{"formula": "monoclinic Ge3Ni2PdPtSi", "sg": "Pm", "xc": "GGA-PBE", "remark": "doubtful: it includes the strain energy of another functional's geometry", "energy of mixing ΔE_mix (reference states: PtPdNi2Ge4 and PtPdNi2Si4, both in space group Pm) [meV atom⁻¹]": 8.345}